clean Ru(0001) surface, surface Ru atom (bonded to 9 Ru, and to In of the adsorbate; level with the adsorbate-free surface's top heavy atom; one of 3 alike) beside reacted InMe3 (split into CH3In (on Ru) and 2 × CH3 (on Ru)), coverage 0.99 per nm² by r²SCAN+rVV10 (remark: other products may be lower) => shortest bond length Ru-Ru 2.56 Å, longest bond length Ru-Ru 2.76 Å, bond length Ru-In (to the adsorbate) 2.69 Å